First-principles data

Compound & System & Theory & Remark & Result \\
\hline
hydroxyl-covered (0001) face of alpha-Al2O3 bearing 15.3 bridged OH groups per square nanometre & surface O atom (bonded to H and 2 Al, and to O of the adsorbate; donating 2 H bonds to O; level with the adsorbate-free surface's top heavy atom) beside adsorbed atomic O, surface coverage 0.73 nm⁻² & r2SCAN ΔSCF on r2SCAN+rVV10 geometries & - & BE(O 1s) relative to E_vac of the surface prior to adsorption (single-line experimental calibration) 538.03 eV; O 1s relative binding energy (substrate line set to zero) 3.79 eV; O 1s BE shift from the substrate line (initial-state part only) 3.42 eV; final-state (screening) contribution to the O 1s binding energy shift from the substrate line 0.37 eV \\
(101) surface of α-cristobalite SiO2 with a single-silanol density of 4.9 nm⁻² & surface O atom (bonded to Si, and to Hf of the adsorbate; 0.4 Å below the adsorbate-free surface's top heavy atom) beside the adsorbed product of the step O-Hf(C5H5)(NMe2)2* + O3 → O-Hf(NMe2)2(C5H5O3)* (earlier: HfCp(NMe2)3 binds at O-H and loses NMe2 as HNMe2), surface coverage 0.61 nm⁻² & r2SCAN ΔSCF on r2SCAN+rVV10 geometries & its lab check passed, but had no case like this; the product may have lower forms & BE(O 1s) relative to E_vac of the surface prior to adsorption (single-line experimental calibration) 536.74 eV; O 1s relative binding energy (substrate line set to zero) -1.23 eV; O 1s BE shift from the substrate line (initial-state part only) -0.51 eV; final-state (screening) contribution to the O 1s binding energy shift from the substrate line -0.72 eV \\
bare monoclinic HfO2(-111) & O atom (bonded to C; 5.3 Å above the adsorbate-free surface's top heavy atom) of intact adsorbed Mo(CO)6, coverage 0.76 per nm² & HSE06 ΔSCF on r2SCAN+rVV10 geometries & its lab check passed, but had no case like this & BE(O 1s) relative to E_vac of the surface prior to adsorption (single-line experimental calibration) 537.92 eV; O 1s relative binding energy (substrate line set to zero) 2.44 eV \\
amorphous InGaZnO4 with 6.9 OH groups/nm² & surface O atom (bonded to Ga, and to Zr of the adsorbate; 0.5 Å below the adsorbate-free surface's top heavy atom) beside the adsorbed product of the step O-Zr(NEtMe)3* + H2O → O-Zr(NEtMe)2(OH)* + HNEtMe (earlier: Zr(NEtMe)4 binds at O-H and loses NEtMe as HNEtMe), surface coverage 0.86 nm⁻² & PBEsol ΔSCF on r2SCAN+rVV10 geometries & its lab check passed, but had no case like this; one small patch, and a learned potential made the glass; the surface is metastable, as it has a lower form; the product may have lower forms & BE(O 1s) relative to E_vac of the surface prior to adsorption (single-line experimental calibration) 534.83 eV; O 1s relative binding energy (substrate line set to zero) 0.19 eV \\
pristine Cu(111) & O atom (bonded to O, and to 2 Cu of the surface; one of 2 alike) of intact adsorbed O2, surface coverage 1.14 nm⁻² & PBEsol ΔSCF on r2SCAN+rVV10 geometries & - & O 1s BE (vs. E_F, one-point calibration to experiment) 530.47 eV \\